[optB86b-vdW] monolayer MoS2 capped with two WS2 layers in an overall AbA CaC AcA registry (lowest layer first), stacking listed bottom to top, anions in uppercase, layers strained to a common in-plane lattice constant (remark: not checked against measurements; this method probably binds layers somewhat too strongly): interlayer binding energy per interface = 25.19 meV Å⁻²
[LAK on r2SCAN geometries] InGaZnO4 (R3m) with S on 1.56% of the O sites (7.7×10²⁰ cm⁻³), crystal with Ga and Zn in separate layers, periodic array of neutral dopants, site beside 1 Ga and 3 Zn, at the undoped r2SCAN lattice, site symmetry 3m, no spin-orbit coupling (remark: not checked against measurements; another form is close in energy, and other methods may prefer it): free carriers per dopant in the host bands = 0.00
[r2SCAN+rVV10 on rev-vdW-DF2 geometries] unpassivated (110) face of rutile-structured SnO2, ordered monolayer of the phosphonic acid C11H26NO3P (R-PO(OH)2 → RPO3H* + H*, R = 11-aminoundecyl, H* on a surface anion) (remark: not checked against measurements; sensitive to the slab's thickness; a small difference, which magnifies errors; at one density or more, not every molecule is bonded to the surface; at one density or more, a proton has passed between the heads, so the equation gives their average form): differential reaction energy per molecule from 3.11 to 4.66 molecules/nm² (negative = favorable) = -2.2 eV
[r2SCAN meta-GGA] hexagonal La2O3 (P-3m1), Al on La's site next to Sr on La's site, charge -1, C1 but nearly Cs symmetry, local vibrational mode: the highest of 4, mainly a stretch of O-Al (remark: its lab check passed, but had no case like this): harmonic wavenumber shift Δν for ¹⁸O-for-¹⁶O substitution at one oxygen atom 1.79 Å from the defect's aluminum = -8.6 1/cm
[ωB97M-V/C-PCM//B3LYP-D4] Si–O scission by 2 HF(aq) in the Si(OSiH3)3-OSiH3 cluster representing SiO2, 3 extra explicit H2O, [preassociated etchant] = 1 M, associative mechanism (remark: this method missed its lab check): G(reactant complex) − G(separated reactants) at 25 °C = 41.7 kJ mol⁻¹, relative Gibbs energy of TS1 (Si-F bond forming and H transfer, 25 °C, separated reactants taken as zero) = 77.7 kJ mol⁻¹, Gibbs free energy of the first intermediate (adduct) relative to the separated reactants at 25 °C = 77.6 kJ mol⁻¹, Gibbs free energy of the second intermediate (adduct) relative to the separated reactants at 25 °C = 57.1 kJ mol⁻¹, Gibbs free energy of the third intermediate (adduct) relative to the separated reactants at 25 °C = 60.4 kJ mol⁻¹, free energy of the third transition state (Si-O bond breaking) with respect to the isolated reactants at 25 °C = 60.2 kJ mol⁻¹
[PBEsol ΔSCF on r2SCAN+rVV10 geometries] bare wurtzite ZnO(10-10) surface, surface Zn atom (bonded to 3 O, and to F of the adsorbate; level with the adsorbate-free surface's top heavy atom) beside reacted ClF3 (split into ClF2 (on O and Zn) and F (on Zn)), coverage = 0.75/nm2 (remark: its lab check passed, but had no case like this; its calibration, in a metal, may not carry over; other products may be lower): Zn 2p3/2 core ionization energy (relative to the vacuum level of the surface with no adsorbate, calibrated using one experimental peak) = 1026.18 eV
[r2SCAN+rVV10] initially bare Ir(100), after adsorbing 6.8 O per nm², removal of one surface atom as IrO3(g), 1.18 nm² cell (remark: not checked against measurements; an upper bound): removal energy at the easiest site found, with any ligands taken from the surface = 7.33 eV
[r2SCAN meta-GGA] rock-salt MgO, (N_{O}–B_{Mg}) defect complex, charge 0, Cs symmetry, local vibrational mode: the 4th highest of 4, shared by the defect's B and N: fraction of the mode's kinetic energy localized on the defect's B atom = 0.61, fraction of the mode's kinetic energy localized on the defect's N atom = 0.14, fraction of the mode's kinetic energy on an O atom 1.47 Å from the defect's B (larger fraction of 2 such atoms) = 0.06, kinetic energy distribution (KED) fraction for the more weakly contributing of 2 O atoms located 1.47 Å from the defect B = 0.06, angular deviation from ⟨111⟩ of the motion of the boron atom in the defect = 2 degrees
[r2SCAN+rVV10 on rescaled r2SCAN geometries] Pd2Si (P-62m), interstitial Cl, under 1 bar of Cl2, if no compound forms (remark: not checked against measurements): log10 of the equilibrium concentration of dissolved Cl in atoms per host atom at 100 °C = -33.4, log10 of the equilibrium concentration of dissolved Cl in atoms per host atom at 400 °C = -20.6, log10 of the equilibrium concentration of dissolved Cl in atoms per host atom at 800 °C = -14.6
[rev-vdW-DF2] CH3C(CH2)(CH3)NH2 adsorbate on Co(0001): shortest adsorbate-to-substrate C–Co bond distance = 2.07 Å, shortest adsorbate-to-substrate H–Co bond distance = 1.82 Å, shortest adsorbate-to-substrate N–Co bond distance = 2.08 Å, d_C–H of the adsorbed species = 1.15 Å, max. C-C bond length (adsorbate) = 1.54 Å, d_C–N of the adsorbed species = 1.50 Å
[r2SCAN meta-GGA] cubic Si (Fd-3m), Pt interstitial at the interstitial-type Frank partial dislocation, Burgers vector 1/3⟨111⟩, line along ⟨110⟩, fault plane (111), core structure: 5/7 ring, with every atom fourfold, one defect per 15.4 Å of line: shortest interatomic distance to Pt at the core in charge state 0 = 2.32 Å, Löwdin atomic charge of Pt at the dislocation core (defect charge state 0) = 0.36 e, distance of the lowest-energy site from the dislocation core centre, charge state 0 = 2.2 Å, excess Voronoi volume of its most stable site in the clean dislocation core, for charge state 0 = 2.5 %
[rev-vdW-DF2//r2SCAN+rVV10] clean AlN(000-1)-(2×2) with Al adatoms, reaction Si2H6(g) → SiH3* + SiH3* (dissociative adsorption; SiH3 goes to the N rest atom and SiH3 to the Al adatom) at an adatom and the nearest rest atom (bare Al and bare N), 1.00 nm² surface cell (remark: not checked against measurements): energy of the product relative to the separated reactants = -3.03 eV
[r2SCAN meta-GGA] interfacial Ru replacing Ni in the CSL-matched NiAl(110)/AlN(000-1) interface with N-terminated wurtzite AlN, lowest-energy site, one solute atom per 0.93 nm², 8:11 surface unit cell match, twist angle 12.4°, AlN strain 3.7% and -2.7% (remark: an idealized interface, with no sites tried inside the AlN): nearest Al neighbor distance of the Ru solute = 2.44 Å, nearest Ni neighbor distance of the Ru solute = 2.73 Å, Ru solute charge from Bader analysis = -3.10 e, Voronoi atomic volume of segregated Ru = 12.3 Å^3
[LAK on r2SCAN geometries] non-crystalline In–Ga–Zn oxide with [In]:[Ga]:[Zn] = 5:1:6, O atom (bonded to 1 In, 1 Ga and 2 Zn; 3.66 Å from the defect) at interstitial H (charge -1; as H on metal; nearest metals Zn at 1.7 Å, In at 1.9 Å, Zn at 2.2 Å, Zn at 3.3 Å and Zn at 3.3 Å) (remark: such values missed their lab check; a learned potential made the glass; usually not the lowest form at this charge): ¹⁷O QCC (C_Q) = -3.33 MHz
[HSE06 + one-dimensional multiphonon theory] C (Fd-3m), Al on C's site next to a vacancy of C, net spin 1 μB at charge 0 and 2 μB at charge -1 (remark: from an extrapolated curve; other routes probably dominate; such values missed their lab check badly, and real capture can be far faster): σp (direct multiphonon, 300 K, q = -1) = 3.8e-24 cm², σp (direct multiphonon, 150 K, q = -1) = 2.9e-24 cm², σp (direct multiphonon, 450 K, q = -1) = 1.3e-23 cm², nonradiative hole capture coefficient at room temperature, direct multiphonon emission, for a centre initially in charge state -1 = 5.7e-17 cm³/s, Ea(σp) near 300 K, q = -1 before capture = 0.05 eV
[PBE0-D3(BJ) on r2SCAN+rVV10 geometries] amorphous ZrO2, reaction Zr-O + H2S → Zr-SH + H-O of one molecule with one Zr-O bond, at one 2.18 Å bond picked as typical, with the attacked Zr bonded to 7 O, and the leaving O to 3 Zr at angles of 102° and 103° to the bond (remark: the same calculation in r2SCAN+rVV10 missed its lab check on reaction energies; a learned potential made the glass; other bonds change too; the search is unsure in glasses with a metal; the attacked bond doesn't fully break): reaction energy ΔE referenced to the isolated molecule and the bare glass, negative if favorable = 1.61 eV
[RPBE//rev-vdW-DF2] reaction AlH2(acac)* → AlH(acac)* + H* on Al-terminated Ni2Al3(10-11), acac: acetylacetonate: ETS − E(gas-phase reactant) = -1.08 eV
[PBEsol ΔSCF on r2SCAN+rVV10 geometries] (-111)-oriented monoclinic HfO2 after surface hydroxylation (2.3 × 10¹⁴ terminal and 2.3 × 10¹⁴ bridging OH groups/cm²), C atom (bonded to 3 H and B, and to Hf of the surface) of intact adsorbed BMe3, coverage = 0.76/nm2 (remark: not checked against measurements): core-level C 1s binding-energy shift (relative to C bonded to 3 H and B in gaseous BMe3) = -1.78 eV
[r2SCAN+rVV10] α-cristobalite SiO2(101) at a hydroxyl coverage of 4.9 nm⁻² (one OH per silanol Si), reaction O-H* + Ti(NEtMe)4 → O-Ti(NEtMe)3* + HNEtMe (first ligand exchange), 1.63 nm² supercell (remark: not checked against measurements): adsorption energy E_ads of the reactant (negative = exothermic) = -1.22 eV, reaction energy with reactants and products at infinite separation = -1.46 eV, ΔE from infinitely separated reactants to infinitely separated products for the best of the sites tested = -1.84 eV, ΔE (separated reactants → adsorbed products, before desorption) = -1.89 eV, gaseous product desorption energy = 0.44 eV
[binary-encounter-Bethe (BEB) theory on G0W0 levels//ωB97X-D3(BJ)] gaseous Si(GeH3)Cl3, name: trichloro(germyl)silane (remark: not checked against measurements): electron-impact TICS at 100 eV = 16.5 Å², electron-impact TICS at 200 eV = 12.5 Å², electron-impact TICS at 500 eV = 7.01 Å², electron-impact TICS at 1000 eV = 4.17 Å²
[RPBE//rev-vdW-DF2] the reaction RhCl(PF3)2* + B* → Rh(PF3)2* + BCl* on Rh(111) precovered with 23.5 B per nm², 1.57 nm² cell (remark: the layer has a lower arrangement that the search missed; the barrier may be far too high, as the path may not begin at the reactant's lowest pose; the surface itself rearranges; the layer rearranges into a higher form than its reference, and a lower one may exist; the search may have missed a lower arrangement of the layer; the clean surface's value is doubtful; the clean surface's cell may differ in width): change in transition-state energy from the clean surface, with both energies relative to the gas = -0.03 eV
[HSE06 hybrid DFT] N-decorated O vacancy near the interface of amorphous SiO2 on amorphous InGaZnO4, 3.3 Å into the a-InGaZnO4 from interface 1 (remark: one site in one model; includes a wider rearrangement of the stack; a lower structure may be missing; the passivant doesn't stay bonded at the defect; an unsure charge correction; not checked against measurements): binding energy Eb referenced to an isolated N atom, positive for a bound state, for the Fermi level at the valence band maximum of amorphous InGaZnO4 = 9.93 eV, binding energy Eb referenced to an isolated N atom, positive for a bound state, for the Fermi level at the middle of the amorphous InGaZnO4 band gap = 5.99 eV
[r2SCAN+rVV10] Dy-substituted GaN in the zinc blende structure, with a Dy cation site fraction of 4.17%, fully relaxed, single Ga46Dy2N48 SQS: cell volume divided by the number of cation sites = 23.10 Å^3
[r2SCAN molecular dynamics] clean Ge(100)-p(2×2) (buckled dimers) + 0.8 HCl/nm², recoil ejection of H from the surface, outward normal impulse on the hydrogen atom, bound to 1 surface germanium atom and recessed 0.52 Å from the highest atom, recoil energy 3.266 eV, one trajectory in a 1.28 nm² cell at 0 K: max. H restoring force = 2.67 eV/Å, hydrogen height increase Δh at peak force = 0.53 Å, polar emission angle as the H comes clear of the surface = 22 degrees, lateral kinetic energy of the H atom as it clears the surface = 0.03 eV, slab KE as H clears the surface = 0.02 eV, maximum atomic displacement in the slab as the H atom clears the surface = 0.03 Å
[PBEsol ΔSCF on r2SCAN+rVV10 geometries] (100)-oriented Si0.5Ge0.5 with a bare surface (tilted dimers, p(2×2) superstructure), surface Si atom (bonded to 2 Si and Ge, and to C of the adsorbate; 0.6 Å below the adsorbate-free surface's top heavy atom) beside intact adsorbed Ru(EtCp)2, coverage = 0.82/nm2 (remark: its lab check passed, but had no case like this; one random arrangement of the alloy; partly dissociated, with a bond stretched by over 18%): Si 2p3/2 core ionization energy (relative to the vacuum level of the surface with no adsorbate, calibrated using one experimental peak) = 104.45 eV, Si 2p3/2 relative binding energy (substrate line set to zero) = 0.16 eV
[LAK on r2SCAN geometries] a-In-Ga-O (cation ratio In:Ga = 1:2), H atom (of a hydroxyl; nearest O at 0.973 and 2.23 Å; its O has Ga at 1.86 Å (which has 5 O), In at 2.28 Å (5 O)) at interstitial H (charge +1; as a hydroxyl; nearest metals Ga at 2.5 Å, In at 2.9 Å, In at 2.9 Å, Ga at 3.0 Å and Ga at 3.2 Å) (remark: such values missed their lab check, which had only other elements; a learned potential made the glass; the structure isn't a minimum in HSE06): ²H NMR quadrupolar coupling parameter C_Q = 0.272 MHz, η (EFG) = 0.06
[CCSD(T) with a fixed core hole on r2SCAN+rVV10 geometries] gaseous trihydrido(trimethylamine)aluminium (AlH3(NMe3)), N atom (bonded to 3 C and Al), free molecule (remark: its lab check passed, but lacked some of these elements): XPS chemical shift of N 1s vs. N bonded to 3 H in NH3(g) = 1.08 eV
[RPBE//r2SCAN+rVV10] (10-10) surface of ruthenium carrying 9.8 O per nm² on the terrace, etch step *RuO + *O → RuO2(g) (the Ru is an adatom, and takes O from the terrace), 0.92 nm² surface cell (remark: not checked against measurements; another form of the site takes a further ligand with no barrier; its electronic state is in doubt; r2SCAN+rVV10's magnetism here may be an artefact): E_act = 0.22 eV, reverse barrier from the adsorbed products = 0.44 eV
[GGA-PBEsol] lutetium-doped Hf0.5Zr0.5O2 in the polar Pca2_1 phase, Lu on 6.25% of cation sites with compensating V_O on 1.56% of O sites, (111)-oriented film at 0% epitaxial strain, biaxial, one Hf15Zr15Lu2O63 special quasirandom structure, uniform switching through the Pbcm phase, oxygen ions passing through the cation planes (remark: not checked against measurements): ferroelectric switching energy barrier = 154.6 meV per formula unit, end-point energy difference of the switching path (final minus initial) at fixed dopant arrangement = 2.9 meV per formula unit, Psp (half the switching charge along c) = 66.3 μC/cm²
[TASK] Zn on Hf's site near the interface of amorphous HfO2 on amorphous InGaZn4O7, 1.0 Å into the amorphous HfO2 from interface 2, at a site bonded to 7 O (remark: one site in one model; a metastable level in HSE06; includes a wider rearrangement of the stack; involves a charge at which the stack's own anions bond to each other; the same calculation in HSE06 missed its lab check): (+1/0) charge transition level above the VBM of amorphous InGaZn4O7 = 0.40 eV
[ωB97M-V/C-PCM//B3LYP-D4] the aqueous cleavage of the Ge-O bond of Ge(OH)3-OSiH3 (a cluster model of SiGe's oxide) by F⁻, 1 further explicit water, etchant at 1 mol/L, associative path (remark: this method missed its lab check; with so few waters the barrier may be far off): largest free energy barrier at 25 °C measured from the reactants or any preceding minimum = 54.0 kJ mol⁻¹, log10(k_Eyring/s⁻¹) per bond at 25 °C with 1 mol/L etchant = 3.3
[r2SCAN meta-GGA] hexagonal TaN (P-62m), Fe_{i} migration: Bader charge on Fe at the saddle point = -0.16 e, magnetic moment of Fe at the transition state = 0.4 μB, relaxation volume at the saddle point = 14.7 Å^3, d_min(Fe-N) at the TS = 1.81 Å, d_min(Fe-Ta) at the TS = 2.10 Å